Computed values

With SevenNet-l3i5 (machine-learned potential), we obtain for Ir3 Li1 (space group P4/mmm) (remark: without LO-TO splitting) a highest Γ-point phonon frequency of 447 1/cm. With HSE06, we obtain for Cs2 O5 S1 Se1 (space group P1) (remark: without LO-TO splitting) a highest Γ-point phonon frequency of 1137 1/cm. Calculations on chalcopyrite zinc tin arsenide (space group I4̄2d) with PBE0 yield a theoretical minimum vertical band gap of 1.288 eV. When it is measured, the band gap is 0.73 eV. Calculations on CuAu2AsTe4 (space group I-42m) with optB88-vdW yield a near-Fermi-level density of states (DOS, window half-width ≈ 0.2 eV) of 0.508 states/eV per atom. Calculations on Cu1 Ge1 P2 (space group I4̄2d) with HSE12 yield a volume per atom of 18.7 A^3/atom. With r²SCAN50, we obtain for Ge2 Lu1 O7 Sc1 (space group C2) a theoretical minimum vertical band gap of 9.395 eV. With r²SCAN+rVV10, we obtain for ordered MoSe₀.₅Te₁.₅ (space group Pm) a ΔHf of -0.39 eV/atom. With PBEsol, we obtain for Cl6 Cs2 K1 Rh1 (space group Fm3̄m) a volume per atom of 29.1 A^3/atom.